1. Sc8As3Se4 in C2/m, monoclinic, neutral selenium vacancy defect (VSe), μ_Se at the Se-rich limit: r²SCAN formation energy 4.26 eV
2. Hf5Al2C3 in R-3m, rhombohedral, interstitial bromine (Br_i): r²SCAN (remark: with one Al atom pushed out of its site, with the framework broken) binding energy for single-Br insertion -0.32 eV